compound & symmetry & method & remark & V/N [Å3/atom] \\
\hline
Sr2W3O8 & C2/m & DFT-PBEsol & - & 13.2 \\
Ca2CdZnSe4 & I-42m & vdW-DF2 & - & 32.9 \\
NbMo3S4Se4 & P-6m2 & GFN1-xTB (tight binding) & doubtful: it relaxed to a cell whose proportions differ from the given one's by over 8% & 18.4 \\
MgScIr4 & F-43m & MACE-MPA-0 (machine-learned potential) & - & 16.5 \\
Ni5Al4Ge & P4/mmm & DFT-PBEsol & - & 11.8 \\
PdCd2 & C2/m & DFT-PBEsol & - & 17.6 \\
MgAl2SnO6 & R3 & rigid-ion Morse (force field) & - & 9.8 \\
Sc2TiIn & P4/mmm & DFT (LDA) & - & 20.0 \\